Simulation summary

compound  symmetry  theory  remark  magnetic moment per atom [Bohr magnetons per atom]
Sr2Sb2O7 (strontium pyroantimonate)  P-1  r2SCAN  -  0.0
Au11GeSr  C2/m  r2SCAN  -  0.0
BiPd6Tm  Fm-3m  r2SCAN  4f moments left out  0.0
Cu12NbO16P3  P3m1  r²SCANh  -  0.0
Hg2Sr3Tl  Cmmm  r²SCAN+rVV10  -  0.0
Bi2CoY6  P-62m  r2SCAN  -  0.4
NdRh3Si2  Imma  r2SCAN  4f moments left out  0.0
FeI4Li2  P-42m  r²SCAN+rVV10  -  0.0